Calculations on H1 Ho1 S1 [P-6m2] (on the lattice of HoSeH) with PBEsol yield a net moment of 1.32 μB per atom.